Simulation summary

| Formula | System | Method | Remark | 0 K thermochemical limit for the reaction [eV] |
|---|---|---|---|---|
| dissociative electron ionisation of isolated CHF$_{2}$CH$_{2}$ (products: CHF$_{2}$, CH$_{2}$⁺, 2 e⁻) | parent molecule: 2,2-difluoroethyl radical | r2SCAN-D4//ωB97X-D3(BJ) | not checked against measurements | 14.76 |
| gas-phase ion-pair formation e⁻ + Htfac → CF3C(OH)CHC(O)CH2⁺ (rearranged) + H⁻ + e⁻ | parent molecule: trifluoroacetylacetone (enol) | r2SCAN-D4//ωB97X-D3(BJ) | not checked against measurements | 11.49 |
| the gas-phase dissociative electron attachment e⁻ + SiS2 → SiS + S⁻ | - | CCSD(T)//ωB97X-D3(BJ) | not checked against measurements | 1.31 |
| the gas-phase dissociative electron attachment e⁻ + WO2I → WO2⁻ + I | - | r2SCAN-D4//ωB97X-D3(BJ) | not checked against measurements; includes a large, rough spin-orbit shift | 1.47 |
| gas-phase EI fragmentation pathway ZrF$_{4}$(CO) + e⁻ → ZrF$_{3}$(CO) + F⁺ + 2e⁻ | - | B2GP-PLYP-D3(BJ)//ωB97X-D3(BJ) | not checked against measurements | 23.86 |
| gas-phase dissociative ionization e⁻ + MgCl(NHtBu) → MgCl + NHtBu⁺ (rearranged) + 2 e⁻ | - | B2GP-PLYP-D3(BJ)//ωB97X-D3(BJ) | not checked against measurements | 8.19 |
| dissociative attachment process e + MoCl$_{2}$ → Cl + MoCl⁻ in the gas phase | - | CCSD(T)//ωB97X-D3(BJ) | not checked against measurements; a ground state's spin is unsure | 2.69 |
| the gas-phase dissociative ionization e⁻ + SiMe2(CF3) → SiMe2⁺ + CF3 + 2 e⁻ | - | B2GP-PLYP-D3(BJ)//ωB97X-D3(BJ) | not checked against measurements | 10.33 |
| gas-phase dissociative ionization e⁻ + InMe2(dmp) → InMe(dmp) + CH3⁺ + 2 e⁻ | dmp: 3-dimethylaminopropyl | r2SCAN-D4//ωB97X-D3(BJ) | not checked against measurements | 12.66 |
| gas-phase dissociative ionization e⁻ + InMe(OAc) → InMe + OAc⁺ (rearranged) + 2 e⁻ | - | r2SCAN-D4//ωB97X-D3(BJ) | not checked against measurements | 10.82 |
| gas-phase dissociative electron attachment e⁻ + ZnH(NEtMe) → ZnH⁻ + NEtMe | - | B2GP-PLYP-D3(BJ)//ωB97X-D3(BJ) | not checked against measurements | 2.32 |
| electron-induced heterolysis Mg(CF$_{3}$)Cl → MgCl⁺ + CF$_{3}$⁻ in the gas phase | - | ωB97M-V//ωB97X-D3(BJ) | not checked against measurements | 8.70 |